Compound  Case  Method  Remark  Result
thermal ALD MoSi2 from MoOCl4 + SiHCl3 + H2 (in that order) on Mo/Si-terminated tetragonal MoSi2(110)  doses: 10 Pa for 2 s then 100 Pa for 10 s then 100 Pa for 10 s, with 5 s purges  a mean-field microkinetic model on rev-vdW-DF2 (worse than guessing on published processes)  this model missed its lab check; some by-products' volatility is assumed; no growth of MoSi2, with solid SiO2 favoured; that may be false, as this functional puts deposition too far uphill  net Mo GPC at 100 °C 0.00 atoms/nm²; net Si GPC at 100 °C 0.00 atoms/nm²; net Mo GPC at 200 °C 0.00 atoms/nm²; net Si GPC at 200 °C 0.00 atoms/nm²
thermal ALD of Mo on Mo(110) using MoO2(acac)2 followed by N2O  doses: 10 Pa for 2 s then 100 Pa for 10 s, with 5 s purges, acac: acetylacetonate  a mean-field microkinetic model on r²SCAN+rVV10//rev-vdW-DF2 (worse than guessing on published processes)  this model missed its lab check; the model has no sink for the precursor's carbon, so any that stays limits growth; saturation is unsure, as dense layers rebuild the surface; no growth of Mo, with solid MoO2 favoured; that may be false, as this functional puts deposition too far uphill  net Mo GPC at 300 °C 0.00 atoms/nm²